First-principles data

1. α-cristobalite SiO2(101) with 4.9 single silanols per nm², band of the antisymmetric Si-O stretch of O bonded to two Si (one mode per cell) at the reacting site after the step O-SiMe3* + SiH2(NEt2)2 → O-SiH2(NEt2)* + SiMe3(NEt2) (earlier: SiMe3(NMe2) binds at O-H and loses NMe2 as HNMe2), 1.6 nm² cell: r²SCAN+rVV10 (remark: the product may have lower forms) average interatomic distance in the bonds that stretch 1.620 angstrom, k∥ (Cartesian, interatomic, along the bond) 26.4 eV/Å²
2. scandium trialuminide in Pm-3m, complex of an Al vacancy and a N interstitial defect: DFT (r2SCAN) point-defect relaxation volume from a 216-site supercell calculation 3.8 Å³, shortest defect–Al distance 1.92 angstrom, separation between the N defect and the vacancy center 2.21 angstrom, Q_Bader(N), defect atom -2.47 e
3. (110)-oriented tungsten with 21.2 × 10¹⁴ hydrogen atoms/cm² added to its bare surface, recoil ejection of H from the surface, primary knock-on atom H in the topmost position, 2 H–W bonds to the slab, directed along the normal toward vacuum, 0.85 nm² cell, 0 K: PBEsol on r²SCAN geometries (remark: the same calculation in r2SCAN missed its lab check on differences between elements' cohesive energies) energy required to fully detach neutral H without re-optimisation of any atomic positions 2.99 eV
4. amorphous In-Ga-Zn oxide (In:Ga:Zn = 3:1:1), In atom (bonded to 6 O; 3.52 Å from the defect) at an O vacancy holding one H (charge -1; as H on metal; the missing O was bonded to 2 In and 2 Zn; nearest metals Zn at 1.7 Å, In at 2.2 Å, Zn at 2.3 Å, In at 2.6 Å and Zn at 3.7 Å): DFT (r2SCAN) (remark: not checked against measurements; a learned potential made the glass; it may ionize in a larger cell; metals trap two of the electrons, and in HSE06 such forms are almost never as stable as charge +1; without the cell's charged background, about 0.2 eV higher per unit of positive charge; with the core hole its sign may differ) initial-state In 1s core-level binding energy shift relative to the In average in the defect-free film -0.31 eV, initial-state In 1s core-level binding energy shift relative to the same atom in the defect-free structure -0.39 eV
5. hexagonal lanthanum sesquioxide, complex of an O vacancy and a Ge-for-La substitution, Q = +3 e, one O site with CN = 6, d(O–La) = 2.73 Å, the other with CN = 4, d(O–La) = 2.37–2.45 Å: DFT (r2SCAN) (remark: such values missed their lab check) initial-state ΔBE(O 1s) vs. defect-free crystal (single atom at r = 4.7 Å from defect center) 1.22 eV, initial-state ΔBE(O 1s) vs. defect-free crystal (single atom at r = 5.0 Å from defect center) 0.38 eV, initial-state ΔBE(O 1s) vs. defect-free crystal (single atom at r = 5.2 Å from defect center) 0.47 eV
6. β-phase Si3N4 (0001) surface with areal densities of 6.0 NH2/nm² and 6.0 NH/nm², loss peak (mostly the bend of NH bonded to two Si) in the infrared difference spectrum (after less before, reacting groups only, field normal to the surface, 20 cm-1 line width) of the step N-HfCl3* + N2H4 → N-HfCl2(NHNH2)* + HCl (earlier: HfCl4 binds at N-H and loses Cl as HCl), computational cell 1.5 nm² in area: r²SCAN+rVV10 (remark: not checked against measurements; the product may have lower forms) IR int. loss (normalized per cell, height-matched single line) 5.9 km/mol
7. polar orthorhombic (Pca21) HfO2 with In on 6.25% of the cation sites and compensating vacancies on 1.56% of the O sites, (001) epitaxial film, biaxial strain of -2%, alloy modelled by one Hf30In2O63 SQS, spatially uniform switching via a tetragonal structure: DFT (LDA) (remark: not checked against measurements) transition-state energy for polarization switching, relative to the initial polar state 55.5 meV per formula unit, reaction energy of polarization switching, E_final − E_initial, without dopant rearrangement -3.0 meV per formula unit, Ps along c (ΔP/2) 57.5 μC/cm²
8. the gas-phase dissociation Cr(CO)4(PH3) → Cr(CO)4 + PH3: r²SCAN-D4//ωB97X-D3(BJ) (remark: not checked against measurements) ΔE_diss(0 K) 1.44 eV
9. reaction TiCl4* → TiCl3* + Cl* on Al-terminated Al3Ti(110) precovered with 5.7 C2H5 per nm², slab area 1.4 × 10⁻¹⁴ cm² per cell: RPBE//rev-vdW-DF2 (remark: the program warned about an electronic state; the layer rearranges into a higher form than its reference, and a lower one may exist; only an estimate, as no saddle converged) ETS relative to the gas-phase reactant 2.26 eV
10. a single In adatom on bare θ-TaN(0001), ending in Ta: RPBE (remark: the same calculation in r2SCAN+rVV10 missed its lab check on metal adatoms) atomic adsorption energy with respect to the isolated atom (negative means binding) -2.649 eV
11. diamond (carbon), substitutional Zn, charge -1, spin 1/2, about C3v symmetry, nucleus: Zn with 4 C at 1.78 to 1.85 Å, part of the defect, 1.85 Å from the atom with the most spin: hybrid DFT (HSE06) (remark: the isotropic part lacks core polarization) a_iso(⁶⁷Zn) -36.4 MHz, ⁶⁷Zn anisotropic hyperfine constant b (A∥ = a + 2b) 27.9 MHz
12. In-Ga-Zn oxide (amorphous, 10:1:1 metal atomic ratio), O atom (bonded to 2 In and 1 Ga; to 3 In and 1 Ga without the defect; 3.22 Å from the defect) at an O vacancy holding one H (charge +1; as H on metal; the missing O was bonded to 2 Ga and 1 Zn; nearest metals Ga at 1.8 Å, Zn at 1.9 Å, Ga at 2.8 Å, Ga at 3.2 Å and In at 3.5 Å): LAK on r²SCAN geometries (remark: such values missed their lab check; a learned potential made the glass) ¹⁷O C_Q 4.15 MHz
13. wurtzite aluminium nitride in P63mc, complex of a Zr-for-Al substitution and a Ge-for-Al substitution, charge -1, spin 1/2, about Cs symmetry, nucleus: N with 3 Al at 1.88 to 1.90 Å and 1 Ge at 1.98 Å, 4.09 Å from the atom with the most spin, mean of 2 alike: hybrid DFT (HSE06) ¹⁴N isotropic hyperfine coupling constant 10.1 MHz, dipolar hyperfine coupling T of ¹⁴N (A∥ = A_iso + 2T) 1.10 MHz, ¹⁴N quadrupole coupling constant e²qQ/h 1.44 MHz, EFG asymmetry parameter η 0.16, net unpaired spin inside the atomic Voronoi polyhedron 0.021 electrons, spin-up minus spin-down s occupation in the atom's PAW sphere 0.003 electrons
14. reaction Al(CH3CH(CH2)CH3)2Cl* → Al(CH3CH(CH2)CH3)Cl* + CH3CH(CH2)CH3* on Al/Cu-terminated θ-CuAl2(101): optB88-vdW//rev-vdW-DF2 (remark: the same calculation in rev-vdW-DF2 missed its lab check) energy barrier for the surface reaction from the adsorbed initial state 0.41 eV, ETS relative to the gas-phase reactant -1.25 eV
15. SiH3SiHSiH3 adsorbed on silicon-terminated IrSi(011) (lattice axes b < a < c) with a precoverage of 5.1 F per nm², slab area 1.57 × 10⁻¹⁴ cm² per cell: optB88-vdW//rev-vdW-DF2 (remark: the same calculation in rev-vdW-DF2 missed its lab check on clean surfaces; a bond is so stretched that an adsorbate may be little more than its pieces; an adsorbed state may be short-lived; an adsorbate has partly split) E_ads − E_ads(clean surface), positive if weaker 0.22 eV
16. Si(001)-(2×1):H surface, band of the rock of SiH2 bonded to two Si (one mode per cell) at the reacting site before the step H* + H* → H2(g) (with both atoms from the first of two neighbouring top atoms that aren't dimerised (SiH-H and SiH-H); each site atom also has an outer H), computational cell 2.4 nm² in area: r²SCAN+rVV10 (remark: less sure, as it couples to atoms that were held) harm. freq. 381 cm⁻¹, harmonic frequency with H replaced by D 302 cm⁻¹